DFT results

[r2SCAN+rVV10] M-phase (P21/c) Hf0.5Zr0.5O2 (110) film with 8 layers of metal ions and vacuum on both sides, alternating Hf and Zr planes, 1×2 supercell, clean surfaces (remark: not checked against measurements): interlayer separation Δz between cation planes 1 and 2 (plane 1 on the higher-vacuum-level side) = 1.258 angstrom, interlayer separation Δz between cation planes 2 and 3 (plane 1 on the higher-vacuum-level side) = 2.268 angstrom, interlayer separation Δz between cation planes 3 and 4 (plane 1 on the higher-vacuum-level side) = 1.432 angstrom, interlayer separation Δz between cation planes 4 and 5 (plane 1 on the higher-vacuum-level side) = 2.176 angstrom, interlayer separation Δz between cation planes 5 and 6 (plane 1 on the higher-vacuum-level side) = 1.431 angstrom, interlayer separation Δz between cation planes 6 and 7 (plane 1 on the higher-vacuum-level side) = 2.265 angstrom
[ωB97M-V with measured sublimation enthalpies and rev-vdW-DF2's formation energy of the solid] reaction Ni(PF3)4(g) + AlH3(N(CH3)3)(g) → NiAl(s) + N(CH3)3(g) + 4 PF3(g) + 3/2 H2(g) (remark: this method missed its lab check): reaction enthalpy at 298 K = -0.13 eV
[DFT-PBEsol] Σ3 (111)[1-10] symmetric tilt grain boundary in diamond-cubic C (remark: not checked against measurements): excess energy of the grain boundary per unit area = 0.098 J m-2
[DFT-r2SCAN] wurtzite GaN (P63mc), F on N's site next to Ge on Ga's site, charge +1, atom: Ge with 3 N at 1.97 to 1.98 Å, part of the defect: net Bader charge on Ge in the ground state = 1.10 e
[PBEsol + spin-orbit coupling + Landauer transport] Si segregated at the fcc Ir Σ5 (210)[001] symmetric tilt GB, substituted for Ir, areal solute concentration 3.03 atoms/nm² (remark: the same calculation in r2SCAN missed its lab check on pure metals' clean boundaries; may not be converged): solute contribution to the specific grain boundary resistance = 0.252 fΩ m², resistance-area product = 0.748 fΩ m², 1 − T̄ (T̄ = mean electron transmission probability) = 59.4 %, conductance per area from the Landauer formula = 0.7942 ×10¹⁵ S/m²
[optB86b-vdW] a stack of α-In2Se3 (fourfold side down), α-In2Se3 (fourfold side up) and α-In2Se3 (fourfold side down) (bottom to top) in AbBcA CbAaC BcCaB stacking, sites lettered from the bottom, anions in capitals (remark: not checked against measurements): lattice constant (fixed at the monolayer value) = 4.047 angstrom, layer-layer binding energy per vdW interface = 19.45 meV/Å^2, electrostatic potential step Δφ across the slab (vacuum above minus below) = -1196.5 mV, vertical electric polarisation P_2D (upwards taken as positive) = -10.594 pC/m
[ωB97M-V/SMD//B3LYP-D4] second transition state in the aqueous cleavage of the Si-N bond of Si(NH2)2F-NHSiH3 (a cluster model of silicon nitride) by acid hydrolysis with H3O⁺, 4 further explicit waters, etchant at 1 mol/L, associative path; at this point: H transfer: Si-N Wiberg bond order (bond to the leaving group) = 0.79, net atomic charge of the silicon centre from intrinsic atomic orbitals = 1.81 e, IAO-derived partial atomic charge on the N being displaced = -1.18 e
[PBEsol + a wind-force scattering model] LuSi (lutetium monosilicide) (Cmcm), vacancy-mediated Lu self-diffusion jump, jump distance 3.43 Å, fractional displacement (0, -0.28, -0.5) (remark: the same calculation in r2SCAN missed its lab check; its sign is often wrong in transition metals): wind effective valence times resistivity, K, with the current parallel to the atomic jump (negative sign for a wind force along the electron flow) = -127 μΩ cm
[r2SCAN+rVV10] initially clean (100) surface of TiN after 2.8 N per nm² have each been replaced by 3 Cl, surface unit cell of 0.71 nm² (remark: a rebuilt layer, which a real surface needn't reach; from a provisional projection): Cl-Ti ICOHP (avg.), added Cl attached to 2 Ti = -2.75 eV, average covalent bond order ICOBI between Cl and Ti for newly added Cl bonded to 2 Ti = 0.46
[harmonic transition-state theory on optB88-vdW//rev-vdW-DF2] SiBrCl2(a) → SiCl2(a) + Br(a) on the Si-terminated (110) face of Mo5Si3 (remark: the same calculation in rev-vdW-DF2 missed its lab check on barriers): decadic logarithm of the forward rate coefficient in s⁻¹ at 200 °C = 10.6, decadic logarithm of the forward rate coefficient in s⁻¹ at 300 °C = 11.0, decadic logarithm of the forward rate coefficient in s⁻¹ at 400 °C = 11.2, lg(k_rev/s⁻¹) at 300 °C, site-normalised, unit coverages = 2.0
[r2SCAN+rVV10] β-Si3N4(0001) with 6.0 OH and 6.0 NH per nm², after replacing 4.0 OH per nm² by F, 1.50 nm² cell (remark: the starting surface has a lower form): mean Bader charge of added F bonded to 1 Si = -0.88 e, mean length of the F-Si bonds formed by added F with Si coordination number 1 = 1.594 angstrom
[ωB97X-D3(BJ)] gaseous RuI(CO)4⁻, singlet, anion of: tetracarbonyliodoruthenium: Ru-I internuclear distance = 2.760 angstrom, minimum center–ligand bond length r(Ru–C) = 1.889 angstrom, maximum Ru–C distance (central atom to ligand) = 1.927 angstrom, C-Ru-C bond angle (min.) = 92 degrees, largest C–Ru–C bond angle = 171 degrees, minimum bond angle θ(C–Ru–I) = 86 degrees
[PW6B95-D3(BJ)//ωB97X-D3(BJ)] gas-phase reaction C6H5NH2 + Si(NH2)4 → NH3 + Si(NH2)3(NHC6H5), second reactant: a molecular model of an amino group; surface modeled: silicon nitride (remark: not checked against measurements): activation enthalpy at 298 K relative to the separated reactants on the singlet surface = 111.9 kJ mol⁻¹
[transition-state theory on r2SCAN+rVV10] Cl-covered Si(001)-2×1, reaction GeH2(g) + Cl* → GeH2Cl* (insertion in a surface bond) at a surface Ge atom next to Ge, surface cell area 2.36 nm² (remark: not checked against measurements; a barrierless path may exist): log10 of the gas-surface reaction rate in s⁻¹ per free site at a reactant gas pressure of 1 Torr and 600 °C = 4.0, log10 of the gas-surface reaction rate in s⁻¹ per free site at a reactant gas pressure of 1 Torr and 800 °C = 3.6, log10 of the gas-surface reaction rate in s⁻¹ per free site at a reactant gas pressure of 1 Torr and 1000 °C = 3.4
[ωB97M-V//ωB97X-D3(BJ)] the gas-phase dissociation Rh(NH3) → Rh + NH3 (remark: not checked against measurements; a ground state's spin is unsure; an atom's spin-orbit lowering may be too small): 0 K bond dissociation energy = 1.04 eV
[r2SCAN+rVV10] glassy Al2O3, reaction Al-O + HBr → Al-Br + H-O of one molecule with one Al-O bond, minimum from a search over such bonds (remark: this method missed its lab check on reaction energies; a learned potential made the glass; the search is unsure in glasses with a metal; the attacked bond doesn't fully break): reaction energy relative to the gas-phase molecule and the pristine glass (negative = exothermic) = -0.29 eV